First-principles data

When NaSrP (Pnma) is calculated with HSE06 hybrid DFT, the theoretical lowest direct bandgap is 2.11 eV.